{"formula": "Si2CN4 (silicon carbodiimide nitride)", "sg": "#41", "case": "niobium on the silicon site (Nb_Si)", "xc": "r2SCAN", "nearest-neighbour Nb–N distance, charge state -2 [Å]": 1.91, "magnitude of the Nb displacement from its lattice site for defect charge -2 [Å]": 0.79}